{"formula": "Pa2O5H2", "sg": "Cmmm", "xc": "r²SCAN", "m_e* along a [m_e]": 2.4, "electron effective mass along [010] [m_e]": 3.0, "electron effective mass m_e* along the c direction [m_e]": 30}
{"formula": "triclinic AsCo2HO6", "sg": "P1", "xc": "r²SCAN+U", "m_e* (17° from [11−1]) [m_e]": 16, "m_e* (26° from [101]) [m_e]": 23}